Simulation summary

At the MS2 level, Pd2Ni2Si3Ge (Pm) (on the lattice of Pt2Pd2Si3Ge) shows a density of states within about 0.2 eV of the Fermi level of 0.330 states/eV per atom. According to DFT (LDA), NbTi3ZrN5 (I4mm) (+3% biaxial strain in the (001) plane, other dimensions held) has a density of states within about 0.2 eV of the Fermi level of 0.479 states/eV per atom. According to rev-vdW-DF2, NiPdGe2 (Pmn2_1) (+0.75% biaxial strain in the (001) plane) has a density of states within about 0.2 eV of the Fermi level of 0.316 states/eV per atom. According to DFT-PBE, SnNaSc (F-43m) has a density of states within about 0.2 eV of the Fermi level of 0.239 states/eV per atom and a mean Fermi velocity of 4.138 10⁵ m/s.